Formula & Space group & System & Theory & Remark & Result \\
\hline
O13Si2V6 & P-1 & - & r2SCAN+U & the magnetic order is undecided & largest atomic magnetic moment 1.48 μB; Js 0.00 T \\
InSbSe & Pm & - & Boltzmann equation in r2SCAN+rVV10 & - & proportion of κL due to wave-like phonon tunnelling at 300 K (Boltzmann equation, r2SCAN) 0.87 %; max/min LTC anisotropy at 300 K (DFT-r2SCAN + BTE) 8.04; κ_lat along the lowest-conductivity axis (T = 300 K, BTE, r²SCAN) 0.87 W/(m·K); mean relative phonon linewidth at 300 K (BTE, r2SCAN) 0.94 %; κl,avg (300 K, phonon BTE, r2SCAN) 3.30 W/(m·K) \\
AgBiO2 & P21/m & - & a fit to the RPA's screening (on r2SCAN's bands) & - & screening wavenumber 1.29 Å⁻¹ \\
FeMoO3 & R-3 & - & r2SCANh & - & average volume per atom 10.7 Å³/atom \\
C3ScW2(10-10) surface & P63/mmc & - & PBEsol & - & γ_surf 2.94 J m-2 \\
Hf3O & R-3c & - & r2SCAN & - & bulk modulus K 158 GPa \\
Li3N6O10Y13 & P4/mmm & - & r2SCAN & - & transparency bandwidth above the lowest plasmon energy 1.50 eV; width of the hyperbolic energy window 0.00 eV; C* 31; color coordinate L* 37; a* 23; b* component in CIE L*a*b* color space 21 \\
PdS2 & C2/c & temperature: 600, bands: hse06, carriers: electrons, doping: 19 & phonons at Γ and the response to a field (r2SCAN+rVV10) & - & zero-frequency dielectric constant ε(0) given to AMSET 18.7; effective energy of the polar optical phonons 22 meV \\